Computed values

According to r2SCAN meta-GGA, the (100) surface of MnSc2S4 (space group Fd-3m) has a γ_surf of 0.7 J/m².
According to r2SCAN meta-GGA, the (3 3 1) surface of LiAuZn2 (space group Fm-3m) has a γ_surf of 1.1 J/m².
At the r²SCAN+rVV10 level, the (02-21) surface of KAu3SnSi2Te6 (space group R3) (remark: perhaps lowered by a distortion) shows a γ_surf of 0.3 J/m².
According to r2SCAN meta-GGA, the (1 0 0) surface of Mg6NiO8 (space group Fm-3m) (treated as non-magnetic) has a γ_surf of 1.2 J/m².
According to r2SCAN meta-GGA, the (0 0 1) surface of Fe2CoNi (space group Pmmm) has a γ_surf of 2.5 J/m².
At the r2SCAN meta-GGA level, the (1 1 -1) surface of TiTaB2 (space group P21/m) shows a γ_surf of 3.5 J/m².
At the r²SCAN+rVV10 level, the (0 0 1) surface of V2WO8 (space group Pmmn) shows a γ_surf of 0.4 J/m².
According to r²SCAN+rVV10, the (1 0 1) surface of defect chalcopyrite ZnGa2Se4 has a γ_surf of 0.6 J/m².
At the r2SCAN meta-GGA level, the (0 1 0) surface of MnIrSn (space group Cmcm) shows a γ_surf of 1.5 J/m².
According to r2SCAN meta-GGA, the (01-16) surface of Sr2CaTi3Pd6Sb6 (space group P-3m1) has a γ_surf of 0.8 J/m².
According to r2SCAN meta-GGA, the (01-18) surface of LiGaAlSiSb (space group R3m) has a γ_surf of 0.7 J/m².
According to r²SCAN+rVV10, the (2 1 0) surface of K2TlAsTe3 (space group P213) has a γ_surf of 0.3 J/m².
According to r2SCAN meta-GGA, the (10-11) surface of HfTiN2 (space group P63/mmc) has a γ_surf of 2.2 J/m².
According to r²SCAN+rVV10, the (1 0 3) surface of GeTe3 (space group P4/mmm) (remark: perhaps lowered by a distortion) has a γ_surf of 0.3 J/m².
At the r²SCAN+rVV10 level, the (01-18) surface of WMo2Se2S4 (space group P3m1) (remark: may be polar) shows a γ_surf of 1.1 J/m².
According to r²SCAN+rVV10, the (1 1 0) surface of Cu5GaTe4 (space group I-42m) (remark: perhaps lowered by a distortion) has a γ_surf of 0.3 J/m².
At the DFT (PBEsol) level, the (01-15) surface of La2MgSiO6 (space group R-3) shows a γ_surf of 1.4 J/m².
At the r2SCAN meta-GGA level, the (2 1 3) surface of Pd2AgHg (space group I4/mmm) shows a γ_surf of 1.2 J/m².
According to r²SCAN+rVV10, the (0 0 1) surface of PbAs2Te4 (space group P21/m) has a γ_surf of 0.2 J/m².
According to r2SCAN meta-GGA, the (2 0 -1) surface of Ga3O4 (space group C2/m) (differently terminated) has a γ_surf of 0.7 J/m².
At the r2SCAN meta-GGA level, the (102) surface of RhSn (space group Pnma) shows a γ_surf of 1.5 J/m².
According to r2SCAN meta-GGA, the (0 1 1) surface of KBaBiUO7 (space group Ama2) (remark: may be polar) has a γ_surf of 0.8 J/m².
At the r²SCAN+rVV10 level, the (0 0 1) surface of CsGd2CuS4 (space group Cmcm) shows a γ_surf of 0.6 J/m².
According to r²SCAN+D4, the (1 1 0) surface of tolovkite (IrSbS) (space group P213) has a γ_surf of 1.9 J/m².